crystal; symmetry; method; remark; energy of mixing from InVO4 and GaVO4 in the P2/c structure [meV/atom]
InGa3V4O16; C2; r2SCAN; -; 13.23
V2GaInO8; P2; B1WC; doubtful: it includes the strain energy of another functional's geometry; 14.96